DFT results

Within DFT (PBEsol), CuIn2AsS2 (space group I-4m2) is found to have a bulk modulus of 67 GPa.